Calculated properties

[HSEsol] cubic CsRbV2N4 (cesium rubidium vanadium nitride) in F-43m, cubic: volume = 17.1 Å³ per atom